Computed values

monoclinic HfO$_2$ (P2$_1$/c), complex of Hf-site La and Hf-site Ca by r2SCAN meta-GGA (remark: the host may rearrange around Ca_Hf–La_Hf(-1)) -> metastable trap level E$_t$ − E$_v$ (−1/−2) 1.09 eV
Rh$_2$O$_3$(II), (001) surface plane, terminated by half a plane of O over O and Rh, from the bulk band edges by r2SCAN meta-GGA -> ionization potential (IP) 6.37 eV